First-principles data

Q: What does r2SCAN with a full core hole give for an O atom (neighbours Ga at 1.82 Å (which has 5 O), In at 2.07 Å (5 O), In at 2.08 Å (6 O)) in indium gallium oxide (amorphous, 1 In per 5 Ga) (quenched sample no. 5, free of defects, convolved with a 1 eV broadening function, energies calibrated on the observed peak of ZnO) (remark: not checked against measurements; a learned potential made the glass)?
A: The cross section at the 1st of 3 maxima in the O K-edge NEXAFS spectrum is 1.05 Mb, the X-ray absorption cross-section σ at the 2nd of 3 O K-edge peaks is 0.83 Mb and the peak absorption cross section σ_peak at the oxygen K edge (3rd peak out of 3) is 0.77 Mb.

Task: estimate the r2SCAN with half a core hole result for an O atom (neighbours In at 2.07 Å (which has 6 O), In at 2.16 Å (6 O), In at 2.19 Å (6 O), In at 2.28 Å (7 O)) in non-crystalline In2O3 (quenched sample no. 6, free of defects, convolved with a 1 eV broadening function, energies calibrated on the observed peak of ZnO) (remark: not checked against measurements; a learned potential made the glass).
Answer: cross section at the 1st of 2 maxima in the O K-edge NEXAFS spectrum 1.46 Mb and X-ray absorption cross-section σ at the 2nd of 2 O K-edge peaks 1.05 Mb

Task: estimate the LAK with a full core hole on r2SCAN geometries result for an O atom (neighbours In at 2.06 Å (which has 6 O), In at 2.06 Å (7 O), In at 2.08 Å (6 O)) in indium gallium oxide (amorphous, 2 In per 1 Ga) (quenched sample no. 7, free of defects, convolved with a 1 eV broadening function, energies calibrated on the observed peak of ZnO) (remark: not checked against measurements; a learned potential made the glass).
Answer: cross section at the 1st of 4 maxima in the O K-edge NEXAFS spectrum 0.94 Mb, X-ray absorption cross-section σ at the 2nd of 4 O K-edge peaks 0.68 Mb, peak absorption cross section σ_peak at the oxygen K edge (3rd peak out of 4) 0.69 Mb and σ_peak (O K-edge, peak 4 of 4) 0.34 Mb

Q: What does r2SCAN with a full core hole give for an O atom (neighbours Ga at 1.87 Å (which has 4 O), Zn at 1.95 Å (4 O), Zn at 2.24 Å (5 O), In at 2.26 Å (6 O); 2.58 Å from the defect) at an O vacancy (charge +2; the missing O was bonded to 1 In, 1 Ga and 2 Zn; nearest metals Zn at 2.2 Å, Zn at 2.4 Å, Ga at 2.5 Å, In at 2.6 Å and Ga at 3.5 Å) in amorphous InGaZnO4 (1 eV broadening, energy scale calibrated to ZnO's measured peak) (remark: not checked against measurements; a learned potential made the glass)?
A: The cross section at the 1st of 2 maxima in the O K-edge NEXAFS spectrum is 1.45 Mb and the X-ray absorption cross-section σ at the 2nd of 2 O K-edge peaks is 0.45 Mb.

Q: What does r2SCAN with a full core hole give for an O atom (of a hydroxyl; neighbours Zn at 2.07 Å (which has 5 O), Zn at 2.13 Å (4 O), In at 2.36 Å (6 O); H at 0.968 Å; 0.97 Å from the defect) at interstitial H (charge +1; as a hydroxyl; nearest metals Zn at 2.5 Å, Zn at 2.5 Å, Zn at 2.7 Å, Zn at 2.7 Å and In at 2.8 Å) in indium zinc oxide (amorphous, 1 In per 2 Zn) (broadening = 1 eV, energy calibrated to expt. ZnO peak) (remark: not checked against measurements; a learned potential made the glass)?
A: The cross section at the 1st of 4 maxima in the O K-edge NEXAFS spectrum is 0.96 Mb, the X-ray absorption cross-section σ at the 2nd of 4 O K-edge peaks is 1.03 Mb, the peak absorption cross section σ_peak at the oxygen K edge (3rd peak out of 4) is 0.81 Mb and the σ_peak (O K-edge, peak 4 of 4) is 0.42 Mb.

Task: estimate the r2SCAN with a full core hole result for an O atom (neighbours Ga at 1.82 Å (which has 4 O), In at 2.04 Å (6 O), In at 2.13 Å (5 O)) in amorphous In-Ga-Zn oxide (In:Ga:Zn = 2:3:1) (defect-free, quenched sample 4, 1 eV broadening, energy scale calibrated to ZnO's measured peak) (remark: not checked against measurements; a learned potential made the glass).
Answer: cross section at the 1st of 2 maxima in the O K-edge NEXAFS spectrum 1.07 Mb and X-ray absorption cross-section σ at the 2nd of 2 O K-edge peaks 0.43 Mb

Task: estimate the LAK with a full core hole on r2SCAN geometries result for an O atom (of a hydroxyl; neighbours Zn at 1.97 Å (which has 4 O), Zn at 2.09 Å (4 O), Zn at 2.22 Å (5 O); H at 0.993 Å; 0.99 Å from the defect) at interstitial H (charge +1; as a hydroxyl; nearest metals Zn at 2.3 Å, Zn at 2.4 Å, Zn at 2.5 Å, Zn at 2.5 Å and Zn at 2.8 Å) in indium zinc oxide (amorphous, 1 In per 5 Zn) (broadening = 1 eV, energy calibrated to expt. ZnO peak) (remark: not checked against measurements; a learned potential made the glass).
Answer: absorption cross-section at the only O K-edge peak 1.38 Mb

Q: What does r2SCAN with half a core hole give for an O atom (neighbours Ga at 1.89 Å (which has 4 O), Zn at 1.92 Å (3 O), Zn at 2.15 Å (4 O), Zn at 2.25 Å (5 O)) in gallium zinc oxide (amorphous, 1 Ga per 5 Zn) (quenched sample no. 3, free of defects, convolved with a 1 eV broadening function, energies calibrated on the observed peak of ZnO) (remark: not checked against measurements; a learned potential made the glass)?
A: The absorption cross-section at the only O K-edge peak is 1.17 Mb.